Calculated properties

[r2SCAN with semicore states] amorphous In-Ga-Zn-O (In:Ga:Zn = 1:1:4), Zn atom (bonded to 4 O at 1.99 to 2.05 Å), pristine structure from quench run 6 (remark: such values missed their lab check; a learned potential made the glass): quadrupole coupling C_Q of ⁶⁷Zn = 37.2 MHz
[ωB97M-V//r2SCAN+rVV10] fivefold site of ScF3(100), reaction Sc(PEt3)* + PEt3(g) → Sc(PEt3)2* at a top Sc atom (originally bonded to 5 F), simulation cell with a 1.62 nm² cross-section parallel to the surface (remark: not checked against measurements; a state may be metastable; includes a rearrangement of the surface): reaction energy of the ligand's uptake = 0.43 eV
[DD-PBE0 on HSE06 geometries] sapphire (Al2O3), Co atom occupying an Al lattice site (CoAl), charge +1, spin 1/2, about C3 symmetry, nucleus: O with 4 Al at 1.84 to 1.98 Å, 3.52 Å from the atom with the most spin, mean of 3 alike: isotropic ¹⁷O hyperfine coupling a = -0.56 MHz, axial ¹⁷O hyperfine coupling b (A∥ = a + 2b) = -0.38 MHz, quadrupole coupling eQVzz/h of ¹⁷O = 2.38 MHz, net spin on the atom (in its Voronoi cell) = 0.001 electrons
[PBEsol on HSE06 geometries] c-In2O3, Zn-F pair (Zn_In–F_i), charge -1, spin 1/2, on the In site with 6 O at a mean 2.18 Å, about C1 symmetry, nucleus: In with 6 O at 2.11 to 2.24 Å, 3.53 Å from the atom with the most spin (remark: the isotropic part lacks core polarization): isotropic ¹¹⁵In hyperfine coupling a = -33.2 MHz, axial ¹¹⁵In hyperfine coupling b (A∥ = a + 2b) = 0.60 MHz